Task: estimate the r2SCAN+rVV10 result for Cs2MgSnS4 (space group I-4).
Answer: mh (∥ ab) 3.0 m_0 and mh* along c 3.0 m_0

Task: estimate the r2SCAN+rVV10 result for diphosphorus trisulfide (P2S3) (space group P2_1/c).
Answer: effective hole mass along a direction tilted 11° from the c axis 1.0 m_0, b-axis hole mass mh,b 2.4 m_0 and hole effective mass at 11° from the a* axis 3.9 m_0

Q: What does r2SCAN+U give for TlUBr4 (space group C2/c)?
A: The mh* along c is 0.10 m_0, the b-axis hole mass mh,b is 8.1 m_0 and the effective mass of holes normal to the (100) plane is 16 m_0.

Q: What does r2SCAN meta-GGA give for K3BiHg2O6 (space group C2/m)?
A: The valence-band hole effective mass at an angle of 2° to a is 1.7 m_0, the m* of holes at 2° from the normal to (001) is 3.9 m_0 and the b-axis hole mass mh,b is 4.2 m_0.

Task: estimate the r2SCAN meta-GGA result for TlBS2 (space group R-3m).
Answer: mh (∥ ab) 2.1 m_0 and mh* along c 3.5 m_0

Q: What does r2SCAN+rVV10 give for C19H13BF2N2O2 (space group Cc)?
A: The hole effective mass at 4° from the a* axis is 8.6 m_0, the effective hole mass along a direction tilted 4° from the c axis is 9.9 m_0 and the b-axis hole mass mh,b is 14 m_0.

Task: estimate the r2SCAN meta-GGA result for Ag2P7 (space group C2/m).
Answer: m* of holes at 17° from the normal to (001) 0.53 m_0, b-axis hole mass mh,b 1.5 m_0 and valence-band hole effective mass at an angle of 17° to a 2.6 m_0

Q: What does r2SCAN meta-GGA give for CuZnF5 (space group C2/c)?
A: The m*h (∥ [10−1]) is 0.96 m_0, the b-axis hole mass mh,b is 4.4 m_0 and the m*h (∥ [101]) is 12 m_0.